At the r²SCAN level, Cs8PtAu6 intermetallic in Fm-3m shows a density of 5.24 g cm⁻³, an energy above the lowest-energy combination of other phases of 83 meV/atom and a cohesive energy of 2.35 eV/atom. At the r²SCAN level, CdGa6GeAs8 in Imm2 shows a B_0 of 68 GPa. At the r²SCAN level, Th2NiC2 (thorium nickel carbide) in I4/mmm shows an enthalpy of formation of -0.46 eV/atom. According to r²SCAN, MgNiFeRuO6 in R3 has a magnetic moment per atom of 0.60 μB/atom.